Relaxed structures from a DFT study of an SnS-type monolayer of SiSe

They can include metastable forms, forms that only their symmetry keeps from distorting, and reference structures, such as a clean host or a free molecule. Many lattices were held, and may come from another functional.

A free-standing sheet (2 Se and 2 Si atoms), relaxed in r2SCAN+rVV10 with the lattice free:
4
Lattice="4.8183 0 0 0 3.5489 0 0 0 17" pbc="T T F"
Si 3 1.774 7.227
Se 4.665 0 7.425
Se 2.256 1.774 9.575
Si 0.591 0 9.773

A free-standing sheet (2 Se and 2 Si atoms), relaxed in r2SCAN+rVV10:
4
Lattice="4.8183 0 0 0 3.5489 0 0 0 17" pbc="T T F"
Se 0.219 0 7.245
Si 2.628 1.774 7.449
Si 0.219 0 9.551
Se 2.628 1.774 9.755

A free-standing sheet (2 Se and 2 Si atoms), relaxed in r2SCAN+rVV10:
4
Lattice="4.8183 0 0 0 3.5489 0 0 0 17" pbc="T T F"
Si 3.001 1.775 7.206
Se 4.665 0 7.404
Se 2.256 1.775 9.554
Si 0.591 3.548 9.753

A free-standing sheet (2 Se and 2 Si atoms), relaxed in r2SCAN+rVV10:
4
Lattice="4.8183 0 0 0 3.5489 0 0 0 17" pbc="T T F"
Si 1.95 1.774 7.135
Se 0.264 0 7.461
Se 2.583 1.774 9.539
Si 0.897 0 9.865

A free-standing sheet (2 Se and 2 Si atoms), relaxed in r2SCAN+rVV10:
4
Lattice="4.8183 0 0 0 3.5489 0 0 0 17" pbc="T T F"
Se 1.563 0 7.014
Si 2.909 1.774 8.193
Si 4.756 0 8.807
Se 1.285 1.774 9.986

A free-standing sheet (2 Se and 2 Si atoms), relaxed in r2SCAN+rVV10 with the lattice free:
4
Lattice="3.9181 0 0 0 3.9181 0 0 0 17" pbc="T T F"
Se 0.178 0 7.233
Si 2.137 1.959 7.39
Si 0.178 0 9.61
Se 2.137 1.959 9.767

A free-standing sheet (2 Se and 2 Si atoms), relaxed in r2SCAN+rVV10 with the lattice free:
4
Lattice="3.9595 0.0109 0 0.0109 3.9595 0 0 0 17" pbc="T T F"
Se 0.08 3.849 7.256
Si 2.277 2.097 7.361
Si 0.291 0.112 9.639
Se 2.054 1.874 9.744

A free-standing sheet (2 Se and 2 Si atoms), relaxed in r2SCAN+rVV10:
4
Lattice="4.8183 0 0 0 3.5489 0 0 0 17" pbc="T T F"
Se 0.219 3.361 7.271
Si 2.628 1.963 7.442
Si 0.219 0.188 9.558
Se 2.628 1.586 9.729

A free-standing sheet (2 Se and 2 Si atoms), relaxed in r2SCAN+rVV10 while held at one point of the path of reversal:
4
Lattice="4.8183 0 0 0 3.5489 0 0 0 17" pbc="T T F"
Si 1.948 1.774 7.113
Se 0.263 3.548 7.441
Se 2.584 1.774 9.517
Si 0.899 0.001 9.845

A free-standing sheet (2 Se and 2 Si atoms), relaxed in r2SCAN with the lattice free:
4
Lattice="4.9016 0 0 0 3.5504 0 0 0 17" pbc="T T F"
Si 3.069 1.775 7.223
Se 4.729 0 7.438
Se 2.279 1.775 9.562
Si 0.618 0 9.777

A free-standing sheet (2 Se and 2 Si atoms), relaxed in r2SCAN:
4
Lattice="4.9016 0 0 0 3.5504 0 0 0 17" pbc="T T F"
Se 0.223 0 7.244
Si 2.674 1.775 7.464
Si 0.223 0 9.536
Se 2.674 1.775 9.756

A free-standing sheet (2 Se and 2 Si atoms), relaxed in r2SCAN:
4
Lattice="4.9016 0 0 0 3.5504 0 0 0 17" pbc="T T F"
Si 3.069 1.775 7.202
Se 4.729 0 7.418
Se 2.278 1.775 9.54
Si 0.618 3.55 9.756

A free-standing sheet (2 Se and 2 Si atoms), relaxed in r2SCAN:
4
Lattice="4.9016 0 0 0 3.5504 0 0 0 17" pbc="T T F"
Si 1.971 1.775 7.135
Se 0.287 0 7.458
Se 2.609 1.775 9.542
Si 0.925 0 9.865

A free-standing sheet (2 Se and 2 Si atoms), relaxed in r2SCAN:
4
Lattice="4.9016 0 0 0 3.5504 0 0 0 17" pbc="T T F"
Se 1.594 0 7.02
Si 2.943 1.775 8.186
Si 4.855 0 8.814
Se 1.302 1.775 9.98

A free-standing sheet (2 Se and 2 Si atoms), relaxed in r2SCAN with the lattice free:
4
Lattice="3.9312 0 0 0 3.9312 0 0 0 17" pbc="T T F"
Se 0.179 0 7.234
Si 2.144 1.966 7.392
Si 0.179 0 9.608
Se 2.144 1.966 9.766

A free-standing sheet (2 Se and 2 Si atoms), relaxed in r2SCAN with the lattice free:
4
Lattice="3.9786 0.0129 0 0.0129 3.9786 0 0 0 17" pbc="T T F"
Se 0.077 3.862 7.26
Si 2.294 2.113 7.36
Si 0.298 0.118 9.64
Se 2.06 1.879 9.74

A free-standing sheet (2 Se and 2 Si atoms), relaxed in r2SCAN:
4
Lattice="4.9016 0 0 0 3.5504 0 0 0 17" pbc="T T F"
Se 0.223 3.329 7.283
Si 2.674 1.997 7.451
Si 0.223 0.221 9.549
Se 2.674 1.554 9.717

A free-standing sheet (2 Se and 2 Si atoms), relaxed in r2SCAN while held at one point of the path of reversal:
4
Lattice="4.9016 0 0 0 3.5504 0 0 0 17" pbc="T T F"
Si 1.97 1.775 7.114
Se 0.286 3.55 7.438
Se 2.61 1.775 9.52
Si 0.927 0.001 9.845

A free-standing sheet (2 Se and 2 Si atoms), relaxed in PBEsol with the lattice free:
4
Lattice="3.9927 0 0 0 3.8148 0 0 0 17" pbc="T T F"
Se 0.038 0 7.228
Si 2.321 1.907 7.381
Si 0.325 0 9.619
Se 2.035 1.907 9.772

A free-standing sheet (2 Se and 2 Si atoms), relaxed in PBEsol:
4
Lattice="3.9927 0 0 0 3.8148 0 0 0 17" pbc="T T F"
Se 0.039 0.001 7.249
Si 2.321 1.906 7.402
Si 0.324 0 9.64
Se 2.035 1.908 9.793

A free-standing sheet (2 Se and 2 Si atoms), relaxed in PBEsol:
4
Lattice="3.9927 0 0 0 3.8148 0 0 0 17" pbc="T T F"
Se 0.181 0 7.21
Si 2.178 1.907 7.407
Si 0.182 0 9.593
Se 2.178 1.907 9.79

A free-standing sheet (2 Se and 2 Si atoms), relaxed in PBEsol:
4
Lattice="3.9927 0 0 0 3.8148 0 0 0 17" pbc="T T F"
Se 1.208 0 6.909
Si 2.445 1.907 8.138
Si 3.907 0 8.862
Se 1.151 1.907 10.091

A free-standing sheet (2 Se and 2 Si atoms), relaxed in PBEsol with the lattice free:
4
Lattice="3.8665 0 0 0 3.8665 0 0 0 17" pbc="T T F"
Se 0.176 0 7.207
Si 2.109 1.933 7.408
Si 0.176 0 9.592
Se 2.109 1.933 9.793

A free-standing sheet (2 Se and 2 Si atoms), relaxed in PBEsol with the lattice free:
4
Lattice="3.885 0.0058 0 0.0058 3.885 0 0 0 17" pbc="T T F"
Se 0.107 3.81 7.216
Si 2.197 2.021 7.393
Si 0.252 0.075 9.607
Se 2.047 1.87 9.784

A free-standing sheet (2 Se and 2 Si atoms), relaxed in PBEsol:
4
Lattice="3.9927 0 0 0 3.8148 0 0 0 17" pbc="T T F"
Se 0.181 3.713 7.219
Si 2.178 2.01 7.397
Si 0.181 0.102 9.603
Se 2.178 1.805 9.781

A free-standing sheet (2 Se and 2 Si atoms), relaxed in PBEsol while held at one point of the path of reversal:
4
Lattice="3.9927 0 0 0 3.8148 0 0 0 17" pbc="T T F"
Se 0.182 3.712 7.24
Si 2.179 2.009 7.417
Si 0.181 0.103 9.624
Se 2.178 1.805 9.802

A free-standing sheet (2 Se and 2 Si atoms), relaxed in LDA with the lattice free:
4
Lattice="3.9625 0 0 0 3.7943 0 0 0 17" pbc="T T F"
Se 0.041 0 7.236
Si 2.301 1.897 7.378
Si 0.32 0 9.622
Se 2.022 1.897 9.764

A free-standing sheet (2 Se and 2 Si atoms), relaxed in LDA:
4
Lattice="3.9625 0 0 0 3.7943 0 0 0 17" pbc="T T F"
Se 0.041 0.001 7.257
Si 2.3 1.896 7.399
Si 0.319 0 9.642
Se 2.022 1.898 9.784

A free-standing sheet (2 Se and 2 Si atoms), relaxed in LDA:
4
Lattice="3.9625 0 0 0 3.7943 0 0 0 17" pbc="T T F"
Se 0.18 0 7.221
Si 2.161 1.897 7.404
Si 0.18 0 9.596
Se 2.162 1.897 9.779

A free-standing sheet (2 Se and 2 Si atoms), relaxed in LDA:
4
Lattice="3.9625 0 0 0 3.7943 0 0 0 17" pbc="T T F"
Se 1.194 0 6.918
Si 2.43 1.897 8.132
Si 3.874 0 8.868
Se 1.147 1.897 10.082

A free-standing sheet (2 Se and 2 Si atoms), relaxed in LDA with the lattice free:
4
Lattice="3.8452 0 0 0 3.8452 0 0 0 17" pbc="T T F"
Se 0.175 0 7.217
Si 2.097 1.923 7.404
Si 0.175 0 9.596
Se 2.097 1.923 9.783

A free-standing sheet (2 Se and 2 Si atoms), relaxed in LDA with the lattice free:
4
Lattice="3.8619 0.0046 0 0.0046 3.8619 0 0 0 17" pbc="T T F"
Se 0.107 3.788 7.225
Si 2.183 2.007 7.39
Si 0.249 0.074 9.61
Se 2.035 1.86 9.775

A free-standing sheet (2 Se and 2 Si atoms), relaxed in LDA:
4
Lattice="3.9625 0 0 0 3.7943 0 0 0 17" pbc="T T F"
Se 0.18 3.694 7.228
Si 2.161 1.997 7.393
Si 0.18 0.1 9.607
Se 2.161 1.797 9.772

A free-standing sheet (2 Se and 2 Si atoms), relaxed in LDA while held at one point of the path of reversal:
4
Lattice="3.9625 0 0 0 3.7943 0 0 0 17" pbc="T T F"
Se 0.18 3.694 7.249
Si 2.162 1.997 7.414
Si 0.18 0.101 9.628
Se 2.161 1.797 9.793

A free-standing sheet (8 Se and 8 Si atoms), loosely relaxed in r2SCAN+rVV10:
16
Lattice="9.6367 0 0 0 7.0978 0 0 0 17" pbc="T T F"
Se 5.581 4.058 6.506
Se 5.953 0.468 6.917
Se 1.167 3.578 7.047
Si 8.263 0.11 7.181
Se 2.398 0.216 7.161
Si 7.331 4.614 8.049
Si 2.272 5.256 8.198
Si 4.223 3.909 8.315
Si 8.119 2.262 8.677
Si 3.467 1.522 8.834
Si 5.446 0.316 9.108
Si 0.578 3.116 9.298
Se 5.683 5.071 9.866
Se 0.992 5.27 10.097
Se 6.883 1.421 10.491
Se 1.972 1.723 10.533

A free-standing sheet (8 Se and 8 Si atoms), loosely relaxed in r2SCAN+rVV10:
16
Lattice="9.6367 0 0 0 7.0978 0 0 0 17" pbc="T T F"
Se 1.497 3.509 7.01
Se 6.316 3.509 7.01
Se 1.498 7.058 7.011
Se 6.316 7.058 7.01
Si 2.844 1.729 8.176
Si 7.662 1.729 8.176
Si 2.843 5.278 8.176
Si 7.662 5.278 8.176
Si 4.712 3.509 8.822
Si 9.53 3.509 8.823
Si 4.712 7.058 8.822
Si 9.53 7.058 8.823
Se 1.239 1.732 9.988
Se 6.058 1.732 9.988
Se 1.239 5.282 9.989
Se 6.058 5.281 9.988
